Simulation summary

Compound	Space group	Case	Functional	Result
LiNi<sub>4</sub>Sc	F-43m, cubic	-	SevenNet-l3i5 (machine-learned potential)	E<sub>form</sub> -0.38 eV/atom
Sc4Pd2AgIn	R-3m, rhombohedral	-	PET-OMat-S (machine-learned potential)	isotropic shear modulus μ (Hill approximation) 25.05 GPa; isotropic Young's modulus in the Voigt–Reuss–Hill (VRH) scheme 68.65 GPa; C<sub>11</sub> 125.7 GPa; C<sub>12</sub> 75.49 GPa; C<sub>13</sub> 63.80 GPa; C<sub>33</sub> 136.7 GPa
C9H11ClN2O	P-1	at 1.5 GPa	optB86b-vdW	theoretical minimum direct band gap 2.736 eV
SnCu<sub>2</sub>Pd<sub>2</sub>	C2/m, monoclinic	+1% biaxial strain in the (001) plane	WC+SOC	electronic DOS in a window of about ±0.2 eV centered on the Fermi energy 0.401 states/eV per atom